{"formula": "Ag₁₆PtSn₇Se₁₆S₈", "sg": "Pm", "xc": "r2SCAN+rVV10", "ΔEf [eV/atom]": -0.23}
{"formula": "Ba₂Sr₆Ni", "sg": "Fm3̄m", "xc": "r2SCAN", "ΔEf [eV/atom]": 0.01}
{"formula": "CuHf6N4", "sg": "P-3m1", "xc": "r2SCAN", "ΔEf [eV/atom]": -1.37}
{"formula": "CaMg4Zn", "sg": "Pmma", "xc": "r2SCAN", "ΔEf [eV/atom]": -0.10}
{"formula": "Nb₂RuB₂", "sg": "P4/mnc", "xc": "r2SCAN", "ΔEf [eV/atom]": -0.69}
{"formula": "Sc₅Cd₄", "sg": "P6₃/mcm", "xc": "r2SCAN", "ΔEf [eV/atom]": -0.23}
{"formula": "MgCd2S3", "sg": "Cmc21", "xc": "r2SCAN", "ΔEf [eV/atom]": -1.09}
{"formula": "Mg₁₅Ga", "sg": "P6̄m2", "xc": "r2SCAN", "ΔEf [eV/atom]": -0.01}
{"formula": "TiPt₈", "sg": "I4/mmm", "xc": "r2SCAN", "ΔEf [eV/atom]": -0.49}
{"formula": "VIr2", "sg": "I41/amd", "xc": "r2SCAN", "ΔEf [eV/atom]": -0.54}
{"formula": "Ag₃InAl₂Se₆", "sg": "I4̄", "xc": "HSE06+D3", "ΔEf [eV/atom]": -0.63}
{"formula": "lithium rhodate(IV)", "sg": "C2/m", "xc": "r2SCAN", "ΔEf [eV/atom]": -1.60}
{"formula": "In2BiTe", "sg": "R-3m", "xc": "r2SCAN", "ΔEf [eV/atom]": -0.19}
{"formula": "delafossite YCuO₂", "sg": "R3̄m", "xc": "r2SCAN", "ΔEf [eV/atom]": -2.59}
{"formula": "HfPd₅", "sg": "Cmmm", "xc": "r2SCAN", "ΔEf [eV/atom]": -0.65}
{"formula": "AlHf₁₅N₈", "sg": "Imm2", "xc": "r2SCAN", "ΔEf [eV/atom]": -1.25}
{"formula": "Ti2Si", "sg": "P-62m", "xc": "r2SCAN", "ΔEf [eV/atom]": -0.71}
{"formula": "Y₂₇BN₂₆", "sg": "Fm3̄m", "case": "no spin", "xc": "r2SCANh", "ΔEf [eV/atom]": -1.85}
{"formula": "ZrGe₂O₆", "sg": "Pbcn", "xc": "r2SCAN", "ΔEf [eV/atom]": -2.44}
{"formula": "Ru₁₁ReO₄₈", "sg": "P1", "xc": "r2SCAN+rVV10", "ΔEf [eV/atom]": -0.72}
{"formula": "Ca₂Mg(CO₃)₃", "sg": "P3̄c1", "xc": "r2SCAN+rVV10", "ΔEf [eV/atom]": -2.41}
{"formula": "ScGa₁₅As₁₂P₄", "sg": "R3m", "xc": "r2SCANh", "ΔEf [eV/atom]": -0.51}
{"formula": "Ti₁₆Cu₃₂H", "sg": "Fmm2", "case": "no spin", "xc": "r2SCAN", "ΔEf [eV/atom]": -0.10}
{"formula": "Ca5Au2Sb", "sg": "I4/mcm", "xc": "r2SCAN+rVV10", "ΔEf [eV/atom]": -0.82}